## CaO2 (Immm)
DFT (PBEsol) results
lowest Γ-point phonon frequency excluding acoustic modes (imaginary reported as negative): 221.3 cm^-1
lattice thermal conductivity (κxx + κyy + κzz)/3 at room temperature: 10.60 W/m-K
average κL at room temperature (isotopically pure): 10.68 W/m-K

## rhombohedral Ti2MgCaO6 (#146)
PET-OMAD-S (machine-learned potential) results
modulus of rigidity (Hill average): 79.03 GPa
E_VRH: 202.5 GPa
maximum zone-centre phonon frequency ω_max of the modelled cell: 725.8 cm^-1
excess enthalpy over a mechanical mixture of R-3 MgTiO3 and R-3 CaTiO3: 5.978 meV atom⁻¹
polycrystalline Poisson's ratio ν (Hill average): 0.281
longitudinal sound speed in the polycrystalline material: 8.185 km s⁻¹

## tetragonal Al6P5As (#115)
PET-MAD-S 1.6 (machine-learned potential) results
modulus of rigidity (Hill average): 46.32 GPa
E_VRH: 115.8 GPa
elastic stiffness constant C11: 148.2 GPa
elastic stiffness constant C12: 26.98 GPa
elastic stiffness constant C13: 56.64 GPa
elastic stiffness constant C33: 118.8 GPa

## orthorhombic V5Hf (#65)
hybrid DFT (HSE06) results
D(E) averaged from about 0.2 eV below to about 0.2 eV above EF: 1.127 states/eV per atom

## cubic TlLi3 (#225)
DFT (PBEsol) results
lowest Γ-point phonon frequency excluding acoustic modes (imaginary reported as negative): 186.9 cm^-1

## rhombohedral InCu2TlCl6 (#148), at 4 GPa
PET-OMat-S (machine-learned potential) results
remark: without LO-TO splitting
highest Γ-point phonon frequency: 298 cm^-1

## SnGeSi4 (P3m1)
GFN1-xTB (tight binding) results
modulus of rigidity (Hill average): 33.63 GPa
E_VRH: 87.58 GPa
elastic stiffness constant C11: 119.5 GPa
elastic stiffness constant C12: 50.69 GPa
elastic stiffness constant C13: 45.15 GPa
elastic stiffness constant C33: 145.0 GPa

## tetragonal ordered Cd0.5Zn0.5Se (#122)
hybrid DFT (HSE06) results
a-axis lattice constant: 5.939 angstrom
lattice constant c: 11.74 angstrom
density: 5.383 g/cm3
average distance from each atom to its closest neighbor: 2.521 angstrom
mean Cd–neighbor distance (4 nearest neighbors): 2.654 angstrom